DFT results

formula, space group, case, theory, remark, formation energy E_f [eV]
Sr3VN3, Cmcm, "neutral strontium monovacancy (site 1 of 2), 28-atom supercell, elemental reference states", r²SCAN, -, 2.32
In3Ga3Se5Te, P3m1, "neutral indium antisite on the gallium site (site 2 of 3), 48-atom supercell, elemental reference states", GAM, doubtful: it includes the strain energy of another functional's geometry, 0.49
K2Mg2Si2O7, P-31m, "neutral magnesium monovacancy, 39-atom supercell, elemental reference states", r²SCAN, -, 9.96
TiHfCN, Pmm2, "neutral Hf-on-Ti antisite (next to 4 C and 2 N), 32-atom cell, from the pure elements", MACE-MPA-0 (machine-learned potential), -, -0.25
Y12Ni6Sn, Im-3, "neutral tin antisite on the nickel site, 38-atom supercell, elemental reference states", PET-OMat-S (machine-learned potential), -, 0.20
In2Ga5As6Sb, Imm2, "neutral arsenic monovacancy (site 2 of 6), 28-atom supercell, elemental reference states", GGA-PBEsol, -, 2.34
V2ZnN, P6_3/mmc, "neutral nitrogen antisite on the zinc site, 32-atom supercell, elemental reference states", GGA-PBEsol, -, 1.35
Rb2SiH5F, I4mm, "neutral H vacancy (site 1 of 2), 36-atom cell, from the pure elements", SOGGA, -, 1.49
Sc4SnN2S, P-6m2, "neutral nitrogen antisite on the sulfur site, 32-atom supercell, elemental reference states", GGA-PBEsol, -, 1.54
ZnGa2SnN4, I-4, "neutral zinc antisite on the tin site, 40-atom supercell, elemental reference states", GGA-PBEsol, -, 2.70
Ca3YPt4, I4/mmm, "neutral platinum monovacancy, 32-atom supercell, elemental reference states", PET-OMat-S (machine-learned potential), -, 1.28
YMnVSi2, I-4m2, "neutral silicon antisite on the manganese site, 25-atom supercell, elemental reference states", SevenNet-0 (machine-learned potential), -, 0.36
InAl3PAs3, P3m1, "neutral arsenic monovacancy (site 4 of 6), 48-atom supercell, elemental reference states", r2SCAN+D3(BJ)-ATM, doubtful: it includes the strain energy of another functional's geometry, 4.68
ZnSiO3, Pnma, "neutral oxygen monovacancy (4-fold site), 40-atom supercell, elemental reference states", r2SCAN+D3(BJ), -, 6.06
Ag2CrGaF8, Cmmm, "neutral silver monovacancy, 24-atom supercell, elemental reference states", vdW-DF-cx, doubtful: it includes the strain energy of another functional's geometry, 0.19
AgCu9, Pmmm, "neutral copper monovacancy (site 3 of 5), 40-atom host supercell, Cu-rich regime", GGA-PBEsol, -, 0.90
SrAlSiN3, P21, "neutral Al-on-Sr antisite, 48-atom cell, from the pure elements", GGA-PBEsol, -, 2.56
Nb2GaN, P63/mmc, "neutral B interstitial, 32-atom cell, from the pure elements", SevenNet-l3i5 (machine-learned potential), -, 0.18
Cs2PdCuCl6, I4/mmm, "neutral cesium self-interstitial, 30-atom supercell, elemental reference states", HSE06, doubtful: it includes the strain energy of another functional's geometry, -0.29
CaLa2Pd2, P4/mbm, "neutral calcium self-interstitial, 30-atom supercell, elemental reference states", PET-OMAD-S (machine-learned potential), -, 1.87
ZrSnS4, -, "neutral zirconium monovacancy in a sheet, 36-atom supercell, elemental reference states", PET-MAD-S 1.6 (machine-learned potential), -, 7.45
In2BPAs2, Imm2, "neutral boron monovacancy, 30-atom supercell, elemental reference states", LDA, -, -0.85
kaliochalcite (KH3Cu2S2O10), -, "neutral oxygen monovacancy (site 4 of 4), 36-atom supercell, elemental reference states", MACE-MPA-0+D3(BJ) (machine-learned potential), -, 3.00
RuRh2NiAl4, Amm2, "neutral aluminum monovacancy (site 1 of 2), 32-atom supercell, elemental reference states", MACE-MPA-0 (machine-learned potential), -, 3.05